First-principles data

Crystal, Case, Method, Distance between the Cr and Cl atoms of the bond being broken [Å], Mayer bond order of the breaking Cr–Cl bond, Interatomic distance of the Si–Si bond undergoing cleavage [Å], "Mayer BO (Si-Si, breaking)", Interatomic distance R(Cr-Si) of the incipient bond [Å], Cr–Si Mayer bond order (forming bond)
gas-phase silyl-transfer TS leading from the reactants CrO2Cl2 and Si2Cl6 to the products CrO2(SiCl3)Cl and SiCl4, singlet pathway, ωB97X-D3(BJ), 2.29, 0.72, 2.73, 0.40, 2.85, 0.39